Computed values

When the reaction O-Ti(OiPr)3* + H2O → O-Ti(OH)(OiPr)2* + iPrOH (co-reactant's ligand exchange; following O-H* + Ti(OiPr)4 → O-Ti(OiPr)3* + iPrOH; the grafted Ti is bonded to one O and two OH of the surface) on hydroxylated α-Al2O3 (0001) with a bridging OH density of 15.3 nm⁻² (lateral cell size 1.37 nm²) is calculated with transition-state theory on HSE06-D3(BJ)//r2SCAN+rVV10 (remark: r2SCAN+rVV10 missed its lab check on barriers), the log10 of the rate constant of crossing the barrier in s⁻¹ (from the adsorbed state, 300 °C) is 2.3 and the log10 of the rate constant of crossing the barrier in s⁻¹ (from the adsorbed state, 400 °C) is 3.8. We ran transition-state theory on RPBE//r2SCAN+rVV10 on the reaction OH* + NH3 → NH2* + H2O (surface group's replacement) on hydroxylated wz-ZnO(0001) with 5.6 bridging OH per nm² (lateral cell area of 1.08 nm²) (remark: not checked against measurements; the polar slab has an unscreened field; the product isn't quite the equation's; the products lie above the transition state) and found that its log10 of the rate constant of crossing the barrier in s⁻¹ (from the adsorbed state, 100 °C) is 7.6, its log10 of the rate constant of crossing the barrier in s⁻¹ (from the adsorbed state, 200 °C) is 8.5, its log10 of the rate constant of crossing the barrier in s⁻¹ (from the adsorbed state, 300 °C) is 9.1 and its log10 of the rate constant of crossing the barrier in s⁻¹ (from the adsorbed state, 400 °C) is 9.6.